First-principles data

When one impact of a neutral 5 eV F atom on amorphous SiO2 with 1.4 free OH per nm² (incident along the normal, aimed at a point 0.1 Å from the highest Si atom, on a line that passes 1.28 Å from O at the top and 1.96 Å from H 0.1 Å above the top, slab at 0 K, at the moment of the greatest force on the projectile) is calculated with r²SCAN molecular dynamics (remark: the total energy wasn't well conserved; one trajectory, not a mean; a learned potential made the glass), the kinetic energy of the projectile is 0.97 eV.
When a Ge dangling bond back-bonded to three Ge atoms near the GeO₂/Ge(001) interface (1.5 Å into the Ge from interface 2, total charge 0, reaction: Ge• + H2 → Ge-H + H) is calculated with LC-ωPBE (remark: one path at one site in one model; not checked against measurements), the reaction energy from isolated reactants to isolated products is 1.41 eV.
When a parallel bilayer of GaS sliding from AbbA BccB to AbbA CaaC stacking (at +2% biaxial strain, sites lettered from the bottom, anions in capitals) is calculated with r²SCAN+rVV10 (remark: this method missed its lab check), the shear DW width (FK model) is 4.21 nm.
We ran r²SCAN on indium arsenide (space group No. 216) (under [100] uniaxial compressive stress) and found that its (V − V0)/V0 at 24% strain in compression is -7.9 %, its (V − V0)/V0 at 26% strain in compression is -8.8 %, its (V − V0)/V0 at 28% strain in compression is -9.9 % and its (V − V0)/V0 at 30% strain in compression is -10.9 %.
When an O atom (bonded to 2 In and 1 Zn at 1.89 to 2.09 Å) in amorphous InGaZnO_x (In/Ga/Zn molar ratio 3/1/1) (defect-free, melt-quenched sample 8) is calculated with HSE06 on r²SCAN geometries (remark: such values missed their lab check; a learned potential made the glass), the electric quadrupole coupling constant C_Q of the O-17 nucleus is 4.67 MHz.
When gaseous BH2(NH3) (name: amminedihydridoboron) is calculated with binary-encounter-Bethe (BEB) theory on G0W0 levels//ωB97X-D3(BJ) (remark: not checked against measurements), the electron collisional ionisation rate coefficient in a Maxwellian plasma with kT_e = 2 eV is 1.2e-15 m³/s, the electron collisional ionisation rate coefficient in a Maxwellian plasma with kT_e = 3 eV is 5e-15 m³/s, the electron collisional ionisation rate coefficient in a Maxwellian plasma with kT_e = 5 eV is 1.9e-14 m³/s and the electron collisional ionisation rate coefficient in a Maxwellian plasma with kT_e = 10 eV is 6.6e-14 m³/s.
When Ca on Y's site next to Zr on Y's site in cubic Y2O3 (space group Ia-3) (charge +1, spin 1/2, on the Y site with 6 O at a mean 2.28 Å and the Y site with 6 O at a mean 2.28 Å, about C1 symmetry, nucleus: Zr with 6 O at 2.07 to 2.22 Å, part of the defect, 5.59 Å from the atom with the most spin) is calculated with r²SCAN on HSE06 geometries (remark: the isotropic part is numerically unsure by about 3 MHz; the isotropic part lacks core polarization; in a test radical the isotropic part was over 25% off the all-electron value), the isotropic component of the ⁹¹Zr hyperfine tensor is -0.10 MHz.
When substitutional lanthanum on the zirconium site adjacent to substitutional tantalum on the zirconium site in monoclinic zirconia (space group No. 14) (charge +1, spin 1/2, about C1 symmetry, nucleus: Zr with 7 O at 2.03 to 2.27 Å, 2.27 Å from the atom with the most spin) is calculated with PBEsol on HSE06 geometries (remark: hardly checked against measurements for such a metal; a lower, rearranged state exists; the isotropic part lacks core polarization), the b(⁹¹Zr) (axial hf coupling, A∥ = a + 2b) is 0.23 MHz.
When the reaction Hf-O + NH3 → Hf-NH2 + H-O of one molecule with one Hf-O bond in amorphous-phase Hf₂Si₂O₅N₂ (single typical site: bond length 2.33 Å, Hf under attack with 5 O and 2 N neighbors, departing O with 1 Si and 2 Hf neighbors at 87° and 108° to the bond) is calculated with r²SCAN+rVV10 (remark: barely checked against measurements; a learned potential made the glass; other bonds change too; probably about 0.2 eV too low, to judge by coupled cluster on molecules; the search is unsure in glasses with a metal; the attacked bond doesn't fully break), the transition state energy ETS (referenced to the free gas and pristine glass) is 1.56 eV.
When the reactant complex of the gas-phase reaction Hf(N(CH3)2)3Cp + cyclo[NHSiH2NHSiH2] → Hf(NHSiH2NHSiH2(cyclo[CHCHCHCHCH]))(N(CH3)2)3 (singlet; second reactant: a molecular model of a silazane ring of two Si; surface modeled: silicon nitride) is calculated with ωB97X-D3(BJ), the N–Si distance for the extra bond between the two reactants is 1.99 Å, the Mayer bond order of the extra nitrogen–silicon bond connecting the two reactant fragments is 0.60 and the net charge of the first reactant fragment from Hirshfeld population analysis is 0.16 e.
We ran G0W0@ωB97X-D3(BJ)//ωB97X-D3(BJ) on gaseous AlF2I (name: difluoroiodoaluminium) (remark: not checked against measurements) and found that its EB of occupied level 8 (numbered from the HOMO, degenerate levels grouped) is 36.8 eV.
We ran r²SCAN on HSE06 geometries on calcium at an interstitial site in diamond cubic silicon (charge 0, spin 1, about C3v symmetry, nucleus: Si with 4 Si at 2.34 to 2.49 Å and 1 Ca at 2.82 Å, 2.82 Å from the atom with the most spin, mean of 3 alike) (remark: probably depends on the cell's size) and found that its net unpaired spin inside the atomic Voronoi polyhedron is 0.051 electrons.
We ran r²SCAN on the H-decorated V_O near the interface between the (100) face of orthorhombic Hf₀.₅Zr₀.₅O₂ and amorphous SiO₂ (located 3.0 Å inside the orthorhombic Hf₀.₅Zr₀.₅O₂ layer from interface 1) (remark: one site in one model; a metastable level in HSE06; the passivant doesn't stay bonded at the defect; a nearby site is lower; a lower state of another sort isn't counted; the same calculation in HSE06 missed its lab check) and found that its ε(+2/+1) − E_VBM (orthorhombic Hf₀.₅Zr₀.₅O₂) is 0.58 eV.
We ran LDA on perovskite SrTiO₃:Na,Nb (2 Na_Sr + 2 Nb_Ti per 8 f.u.) (one quasirandom supercell, relaxed to zero stress, Cm, pseudocubic axes chosen so that a ≤ b ≤ c) (remark: not checked against measurements; functionals give different space groups; omits the quantum motion that keeps real SrTiO3 non-polar; includes local shifts around the defects) and found that its mean polar off-centring of titanium along the a axis is 0.069 Å, its mean Ti polar displacement ⟨ub⟩ is 0.054 Å and its average polar shift of Ti in the c direction is 0.054 Å.
We ran PBEsol on HSE06 geometries on substitutional magnesium on the gallium site adjacent to substitutional zinc on the gallium site in wurtzite gallium nitride (space group No. 186) (charge 0, spin 1, about Cs symmetry, nucleus: Ga with 4 N at 1.94 to 1.95 Å, 4.91 Å from the atom with the most spin, mean of 2 alike) (remark: probably depends on the cell's size; not a gapped ground state in this method; the sign means little, as η is near 1) and found that its CQ(⁶⁹Ga) is 1.88 MHz.
When layered hexagonal ZnO with Zr donors on 2.08% of the cation sublattice and compensating metal-site vacancies on 2.08% of it, flat layers imposed (stress-free, Zn₄₆ZrO₄₈ SQS supercell, one configuration) is calculated with r²SCAN (remark: not checked against measurements), the energy relative to the wurtzite phase is 92.2 meV per formula unit.
When the Σ9 (114)[11̄0] symmetric tilt grain boundary in fcc Cu (tensile test normal to the boundary, 0 K, zero in-plane strain, 54-site bicrystal, min. width 2.5 Å, GB separation 12 Å, 450 eV cutoff, strain defined on the clean bicrystal length) is calculated with r²SCAN (remark: a lower structure of the boundary may exist; the cell's two boundaries interact; a rearranged structure's, as its atoms slid first), the most-elongated Cu-Cu bond distance at the stress peak is 3.99 Å, the radius of the largest void, to the nearest nucleus, at the highest stress is 2.1 Å and the maximum transverse slip between neighbouring atoms at the ideal strength point is 1.0 Å.
When an O atom (bonded to 3 In and 1 Ga at 1.89 to 2.33 Å) in amorphous ternary oxide containing indium and gallium in a mole ratio of 2 to 1 (defect-free, melt-quenched sample 4) is calculated with r²SCAN (remark: such values missed their lab check; a learned potential made the glass), the electric quadrupole coupling constant C_Q of the O-17 nucleus is 3.14 MHz and the asymmetry parameter of the nuclear quadrupole interaction is 0.26.
When an O atom (neighbours In at 2.11 Å (which has 5 O), In at 2.13 Å (6 O), In at 2.30 Å (5 O), In at 2.38 Å (6 O); 1.7 Å from the defect) at an O vacancy (charge +2; the missing O was bonded to 3 In; nearest metals In at 2.0 Å, In at 2.3 Å, In at 2.7 Å, In at 3.2 Å and In at 3.3 Å) in amorphous ternary oxide containing indium and zinc in a mole ratio of 5 to 1 (smeared by 1 eV, energy axis anchored to the peak position measured for ZnO) is calculated with r²SCAN with a full core hole (remark: not checked against measurements; a learned potential made the glass), the X-ray absorption cross-section σ at O K-edge peak 1 of 4 is 1.19 Mb, the O K-edge XANES peak height (absolute cross section, 2nd of 4 peaks) is 0.69 Mb, the σ_abs at the 3rd of 4 O K-edge peaks is 0.60 Mb and the oxygen K-edge X-ray absorption cross section at peak 4 of 4 is 0.34 Mb.
We ran r²SCAN+rVV10//rev-vdW-DF2 on the reaction Cu(hfac)(vtms)* → Cu(hfac)* + vtms* on Al-terminated θ-CuAl2(001) precovered with 13.7 H per nm² (1.83 nm² cell, hfac: hexafluoroacetylacetonate, vtms: vinyltrimethylsilane, SiC5H12) (remark: the same calculation in rev-vdW-DF2 missed its lab check on clean surfaces' barriers; the barrier may be far too high, as the path may not begin at the reactant's lowest pose; the saddle has no imaginary mode on a rigid slab; the surface itself rearranges; the layer rearranges into a higher form than its reference, and a lower one may exist; may include a further rebuilding of the surface; further bonds break past the saddle) and found that its ETS relative to the gas-phase reactant is -1.43 eV.
We ran r²SCAN on substitutional lithium on the tantalum site in tantalum diboride (space group No. 191) and found that its Bader charge on Li is 0.88 e, its magnetic moment on the Li atom is 0 μB, its Ω_rel is -2.6 Å³, its shortest lithium-boron distance is 2.39 Å and its shortest lithium-tantalum distance is 3.08 Å.
When free-standing 1T-SnS₂ monolayer with Re at the Sn site is calculated with r²SCAN+rVV10 (remark: such values missed their lab check), the acceptor ionization energy (0/-1) is 1.66 eV, the (0/-1) acceptor level below the conduction band is 0.30 eV, the ε(0/-1) − E_vac is -5.46 eV, the (-1/-2) double acceptor level above the valence band is 2.45 eV, the (-1/-2) double acceptor level below the conduction band is -0.49 eV and the ε(-1/-2) − E_vac is -4.67 eV.
We ran r²SCAN-D4//ωB97X-D3(BJ) on the gas-phase dissociative electron attachment e⁻ + Hf(GeH3)(NMe2)3 → Hf(NMe2)3⁻ + GeH3 (remark: not checked against measurements) and found that its 0 K thermochemical limit for the reaction is 2.95 eV.
When BH₂Br + H₂ → BH₃ + HBr (gas-phase protonolysis) is calculated with ωB97X-D3(BJ), the r_B–H (new bond in product 1) is 1.20 Å, the B-H Mayer BO (bond formed, product 1) is 0.98, the Hirshfeld atomic charge of boron in product 1 is 0.18 e, the distance between the newly bonded H and Br atoms in the second product is 1.42 Å and the Mayer bond order (MBO) of the newly formed H–Br bond in the second product is 0.99.